TiMo2TaSi4 in No. 25, +1.5% uniaxial strain along [010] / HSE06 / near-Fermi-level density of states (DOS, window half-width ≈ 0.2 eV) 0.310 states/eV per atom / E(ε) − E(0) 2.816 meV atom⁻¹ / applied uniaxial stress (σ > 0 for tension) 4.078 GPa
LuVN2 in No. 194 / TM / volume 10.6 A^3/atom